Simulation summary

Compound; System; Functional; Remark; Result
the reaction PH3* → PH2* + H* on Al-terminated θ-CuAl2(001); -; optB88-vdW//rev-vdW-DF2; the same calculation in rev-vdW-DF2 missed its lab check; "activation barrier from the adsorbed reactant 0.58 eV; energy of the transition state relative to the gas-phase reactant 0.05 eV"
the reaction Mo(PhEt)* → Mo* + PhEt* on Mo(110) precovered with 8.0 O per nm²; 1.12 nm² cell, PhEt: ethylbenzene; optB88-vdW//rev-vdW-DF2; "the same calculation in rev-vdW-DF2 missed its lab check on clean surfaces' barriers; only an estimate, as no saddle converged"; activation barrier from the adsorbed reactant 1.92 eV
scission of surface-bound CCO into surface-bound CO and a carbon adatom on Ru(0001); -; optB88-vdW//rev-vdW-DF2; the same calculation in rev-vdW-DF2 missed its lab check; activation barrier from the adsorbed reactant 0.43 eV
AlCl* → Al* + Cl* on Rh(211); -; RPBE//rev-vdW-DF2; -; "activation barrier from the adsorbed reactant 0.61 eV; energy of the transition state relative to the gas-phase reactant -2.89 eV"